First-principles data

CH2(ads) on TaSi2(10-12) with Si termination and a precoverage of 15.7 Si/nm², surface cell area 1.53 nm²; rev-vdW-DF2 (remark: the layer has a lower arrangement that the search missed; the layer is metastable); smallest bond length between C of the adsorbate and Si of the surface 1.90 Å; length of the C–H bond in the adsorbed state 1.10 Å